Computed values

r2SCAN gives BaBe2N2 (I4/mcm, #140) (remark: doubtful: two programs disagree under PBEsol) a CTE perpendicular to c at 300 K of -0.387 ppm/°C. PBEsol gives alpha-MgH2 (P42/mnm, #136) (P = 3 GPa) (remark: doubtful) a CTE perpendicular to c at 300 K of -1.736 ppm/°C and a Grüneisen parameter at 300 K of 0.083.